formula; case; functional; remark; ⁶⁷Zn quadrupole coupling C_Q (eQV_zz/h) [MHz]; asymmetry parameter η of the electric field gradient tensor
reduced-density amorphous InGaZnO4 (ρ = 5.24 g cm⁻³); Zn atom (bonded to 4 O at 1.93 to 2.09 Å), pristine, quenched model 5; DFT-r2SCAN; "such values missed their lab check; a learned potential made the glass"; -23.0; 0.82